Calculated properties

Calculations on the (0001) surface of hcp Cu (P63/mmc) (8.4 Å film) with DFT (PBE) yield a film thickness measured between the outermost atomic centers of 6.267 angstrom and a shortest interatomic contact of 2.564 angstrom.
Calculations on the (110) surface of CaHF (F-43m) (7.7 Å film) with DFT (PBE) yield a film thickness measured between the outermost atomic centers of 5.920 angstrom and a shortest interatomic contact of 2.230 angstrom.
Calculations on the (11-20) surface of PTaC2 (R3m) (6.1 Å film) with DFT (PBEsol) yield a film thickness measured between the outermost atomic centers of 4.670 angstrom.
Calculations on the (010) surface of TiCoSi4 (Amm2) (5.2 Å film) with DFT (r2SCAN) (remark: doubtful: the cell's symmetry or starting geometry may have kept it from a lower structure) yield a film thickness measured between the outermost atomic centers of 3.719 angstrom.